| Crystal | Space group | Case | Functional | Mean distance to the nearest neighbour [Å] | Distance between the film's outermost nuclei [Å] | Shortest distance between two atoms [Å] |
|---|---|---|---|---|---|---|
| Ta2NbO6(101) surface | P42/mnm | film 8.6 angstroms in thickness | r²SCAN | 1.928 | 7.664 | 1.858 |
| Mg5ZnGa4(110) surface | P4/mmm | film 4.7 angstroms in thickness | r²SCAN | 2.822 | 2.610 | 2.776 |
| YSc2Pd4Zn(11-20) surface | R-3m | film 9.1 angstroms in thickness | r²SCAN | 2.702 | 7.386 | 2.633 |
| Cu2SnBi(10-10) surface | P-3m1 | film 3.7 angstroms in thickness | r²SCAN | 2.605 | 2.157 | 2.534 |